First-principles data

Hf₅Si₃ [P6₃/mcm]
functional: the Boltzmann equation for a metal (on r²SCAN's electron-phonon coupling, with PBEsol's spin-orbit correction)
electron mean free path λ at 300 K (r2SCAN, with any SOC correction): 6.1 nm
phonon-limited electrical resistivity at 300 K: 41.33 uOhm cm
r2SCAN square-wire resistivity ρ (w = 8 nm, T = 300 K, any SOC correction included): 37.1 uOhm cm
Drude momentum relaxation time of electrons at 300 K in r2SCAN, with any spin-orbit coupling correction included: 14.4 fs
ratio of worst-direction to best-direction resistivity in r2SCAN, after any SOC correction: 2.00
lowest principal value of ρ_e-ph at 300 K from r2SCAN with any correction for spin-orbit interaction: 27.56 uOhm cm

beta-Ta₂N
functional: the Boltzmann equation for a metal (on r²SCAN's electron-phonon coupling, with PBEsol's spin-orbit correction)
electron mean free path λ at 300 K (r2SCAN, with any SOC correction): 5.4 nm
phonon contribution to the electrical resistivity at 300 K at the r2SCAN level, with any spin-orbit coupling (SOC) correction included: 32.83 uOhm cm
r2SCAN square-wire resistivity ρ (w = 8 nm, T = 300 K, any SOC correction included): 29.3 uOhm cm
Drude momentum relaxation time of electrons at 300 K in r2SCAN, with any spin-orbit coupling correction included: 9.9 fs
ratio of worst-direction to best-direction resistivity in r2SCAN, after any SOC correction: 2.26
lowest principal value of ρ_e-ph at 300 K from r2SCAN with any correction for spin-orbit interaction: 20.62 uOhm cm